When TcOs (space group P-6m2) is calculated with r2SCAN, the interband ε2 (0.5 eV) is 75, the interband ε2 (0.75 eV) is 39, the interband ε2 (1 eV) is 28, the interband ε2 (1.25 eV) is 27, the interband ε2 (1.5 eV) is 25 and the interband ε2 (2 eV) is 25.
When DyPtGa (space group Pnma) is calculated with r2SCAN, the energy of formation is -1.22 eV/atom.